DFT results

formula; symmetry; system; theory; result
Ti2TaCo6Al3; Pmm2; -; optB86b-vdW; "N(E) within ~0.4 eV of EF 0.750 states/eV per atom; spin polarization near EF -0.28 %; largest local magnetic moment (spin contribution) 0.190 μ_B"
V5B2Si; I4/mcm; +1.2% uniaxial strain along [100]; r2SCAN+rVV10; N(E) within ~0.4 eV of EF 0.435 states/eV per atom